When gaseous TiCl3Br⁻ (doublet, anion of: bromotrichlorotitanium) is calculated with ωB97X-D3(BJ), the energy of zero-point vibrations is 0.119 eV, the lowest harmonic vibrational frequency is 40 cm-1 and the max. harmonic vib. freq. is 431 cm-1.
We ran ωB97X-D3(BJ) on gaseous thd⁻ (singlet, anion of: the neutral radical of the 2,2,6,6-tetramethyl-3,5-heptanedionato ligand) and found that its energy of zero-point vibrations is 7.637 eV.
We ran ωB97X-D3(BJ) on gaseous CH2NHMe⁺ (singlet, cation of: methylaminomethyl radical) and found that its energy of zero-point vibrations is 2.267 eV.
We ran ωB97X-D3(BJ) on gaseous SnCl4(py)⁺ (doublet, in loosely held pieces, cation of: tetrachloro(pyridine)tin) (remark: DFT may falsely share the charge between the ion's pieces) and found that its energy of zero-point vibrations is 2.593 eV.
When gaseous SO3⁺ (doublet, cation of: sulfur trioxide) is calculated with ωB97X-D3(BJ), the energy of zero-point vibrations is 0.293 eV.
We ran ωB97X-D3(BJ) on gaseous Ge(SiCl3)Cl3⁺ (doublet, cation of: trichloro(trichlorosilyl)germane) and found that its energy of zero-point vibrations is 0.299 eV, its lowest harmonic vibrational frequency is 31 cm-1 and its max. harmonic vib. freq. is 706 cm-1.
We ran ωB97X-D3(BJ) on gaseous Ge(NMe2)3⁻ (singlet, anion of: tris(dimethylamido)germanium) and found that its energy of zero-point vibrations is 6.638 eV.
We ran ωB97X-D3(BJ) on gaseous [(GaI3)2]⁺ (doublet, rearranged, cation of: gallium triiodide dimer) and found that its energy of zero-point vibrations is 0.151 eV, its lowest harmonic vibrational frequency is 32 cm-1 and its max. harmonic vib. freq. is 321 cm-1.
We ran ωB97X-D3(BJ) on gaseous AlF(NH2)⁻ (singlet, anion of: amidofluoroaluminium) and found that its energy of zero-point vibrations is 0.711 eV, its lowest harmonic vibrational frequency is 227 cm-1 and its max. harmonic vib. freq. is 3654 cm-1.
When gaseous HfCl3(NH3)⁺ (singlet, cation of: amminetrichlorohafnium) is calculated with ωB97X-D3(BJ), the energy of zero-point vibrations is 1.162 eV, the lowest harmonic vibrational frequency is 65 cm-1 and the max. harmonic vib. freq. is 3524 cm-1.
When gaseous RuS (name: ruthenium monosulfide) is calculated with ωB97X-D3(BJ), the energy of zero-point vibrations is 0.033 eV and the vibrational frequency (harmonic) is 540 cm-1.
We ran ωB97X-D3(BJ) on gaseous Cu(CO)2⁻ (triplet, anion of: dicarbonylcopper) and found that its energy of zero-point vibrations is 0.382 eV, its lowest harmonic vibrational frequency is 73 cm-1 and its max. harmonic vib. freq. is 1909 cm-1.
We ran ωB97X-D3(BJ) on gaseous PtO2 (name: platinum dioxide) and found that its energy of zero-point vibrations is 0.129 eV.
When gaseous ZnMe(OCH2CF3)⁻ (doublet, anion of: methyl(2,2,2-trifluoroethoxo)zinc) is calculated with ωB97X-D3(BJ), the energy of zero-point vibrations is 2.190 eV.
We ran ωB97X-D3(BJ) on gaseous WCp(CO)2(NO)⁺ (doublet, cation of: dicarbonyl(cyclopentadienyl)(nitrosyl)tungsten) and found that its energy of zero-point vibrations is 3.004 eV.
When gaseous W(PF3)⁺ (sextet, cation of: (trifluorophosphine)tungsten) is calculated with ωB97X-D3(BJ), the energy of zero-point vibrations is 0.293 eV, the lowest harmonic vibrational frequency is 153 cm-1 and the max. harmonic vib. freq. is 1008 cm-1.
When gaseous Ru(EtCp)(CO)⁺ (singlet, cation of: carbonyl(ethylcyclopentadienyl)ruthenium) is calculated with ωB97X-D3(BJ), the energy of zero-point vibrations is 4.110 eV.
We ran ωB97X-D3(BJ) on gaseous Ru(CO)(PH3) (name: carbonyl(phosphine)ruthenium) (remark: a ground state's spin is unsure) and found that its energy of zero-point vibrations is 0.954 eV, its lowest harmonic vibrational frequency is 34 cm-1 and its max. harmonic vib. freq. is 2478 cm-1.
When gaseous TiCp⁻ (triplet, anion of: (cyclopentadienyl)titanium) is calculated with ωB97X-D3(BJ) (remark: a ground state's spin is unsure), the energy of zero-point vibrations is 2.254 eV.
We ran ωB97X-D3(BJ) on gaseous Ru(chd)⁻ (doublet, anion of: (1,3-cyclohexadiene)ruthenium) and found that its energy of zero-point vibrations is 3.369 eV.
We ran ωB97X-D3(BJ) on gaseous SiF2⁺ (doublet, cation of: silicon difluoride) and found that its energy of zero-point vibrations is 0.146 eV.
When gaseous SeMe(SMe)⁺ (doublet, cation of: (methanethiolato)(methyl)selenium) is calculated with ωB97X-D3(BJ), the energy of zero-point vibrations is 2.103 eV.
We ran ωB97X-D3(BJ) on gaseous Mo(O)Et⁻ (triplet, anion of: ethyloxomolybdenum) (remark: a ground state's spin is unsure) and found that its energy of zero-point vibrations is 1.776 eV.
We ran ωB97X-D3(BJ) on gaseous InFCl⁻ (singlet, anion of: chlorofluoroindium) and found that its energy of zero-point vibrations is 0.049 eV.
When gaseous [(ZnBr2)2]⁻ (doublet, rearranged, anion of: zinc dibromide dimer) is calculated with ωB97X-D3(BJ), the energy of zero-point vibrations is 0.103 eV, the lowest harmonic vibrational frequency is 50 cm-1 and the max. harmonic vib. freq. is 298 cm-1.
When gaseous C2H5Br⁺ (doublet, cation of: bromoethane) is calculated with ωB97X-D3(BJ), the energy of zero-point vibrations is 1.773 eV, the lowest harmonic vibrational frequency is 199 cm-1 and the max. harmonic vib. freq. is 3211 cm-1.
When gaseous AcOMe⁻ (doublet, in loosely held pieces, anion of: methyl acetate) is calculated with ωB97X-D3(BJ) (remark: the ion is at best metastable), the energy of zero-point vibrations is 2.172 eV.
When gaseous AlCl2(dmae) (name: dichloro(2-dimethylaminoethoxo)aluminium) is calculated with ωB97X-D3(BJ), the energy of zero-point vibrations is 4.122 eV.
We ran ωB97X-D3(BJ) on gaseous GeBr3⁻ (singlet, anion of: tribromogermyl radical) and found that its energy of zero-point vibrations is 0.061 eV.
When gaseous TiCl3(NC4H8)⁺ (doublet, cation of: trichloro(pyrrolidino)titanium) is calculated with ωB97X-D3(BJ) (remark: the ion is at best metastable), the energy of zero-point vibrations is 3.347 eV.
We ran ωB97X-D3(BJ) on gaseous SeOCl (name: chlorooxoselenium) and found that its energy of zero-point vibrations is 0.102 eV.
We ran ωB97X-D3(BJ) on gaseous Al(OEt)2⁺ (singlet, rearranged, cation of: diethoxoaluminium) and found that its energy of zero-point vibrations is 3.864 eV.